First-principles data

* ordered Sr0.5Ca0.5Zn2 (space group Imm2, No. 44): DFT (r2SCAN) Zn 3d electron count per atom (filled states) 10, E_F-referenced center of mass of the occupied Zn 3d partial DOS -7.29 eV
* Mo6NbTi (space group Amm2, No. 38): DFT (r2SCAN) compression modulus 239 GPa